{"compound": "SnPbSi2Ge4", "space_group": "I-4", "system": "neutral Si_i center, 32-atom cell, from the pure elements", "method": "DFT-PBE", "ΔEf [eV]": 2.70}